r2SCAN gives tetragonal SrCa₂ZnN (P4/mmm, #123) a N(E) within ~0.4 eV of EF of 0.649 states/eV per atom.
HSE06 predicts that a V_Si× center (site 3 of 7) in monoclinic PdNi₇GeSi₇ (Pm, #6) (supercell of 32 atoms) has a N(E) within ~0.4 eV of EF of 0.221 states/eV per atom.
PBEsol gives rhombohedral Nb₂Zn₃Ga (R3̄m, #166) a N(E) within ~0.4 eV of EF of 0.449 states/eV per atom.
r2SCAN predicts that a Csᵢ× center in trigonal Cs₂ScCoBr₆ (P3̄m1, #164) (supercell of 30 atoms) has a M_tot per cell of 5 μB and a largest on-site spin moment of 1.950 μB.
r2SCAN predicts that a P_Si center (site 3 of 3) in tetragonal Si₅GeSn₄ (I4̄m2, #119) (1 of 15 replaced) has an energy of substitution of 0.29 eV.
EV93 predicts that the (101) surface of AuCuIn4 (P4/mmm) (14.8 Å film) has a N(E) within ~0.2 eV of EF of 0.408 states/eV per atom.
PBEsol gives a neutral S-on-Bi antisite in SrBiBS4 (P-1) (28-atom cell) a M_tot per cell of 1 μB and a largest on-site spin moment of 0.209 μB.
LDA predicts that a V_In× center (13-fold site) in orthorhombic In₂Al (Fddd, #70) (indium-rich, 36 atoms/cell) (remark: doubtful: it includes the strain energy of another functional's geometry) has an energy of formation of 0.67 eV.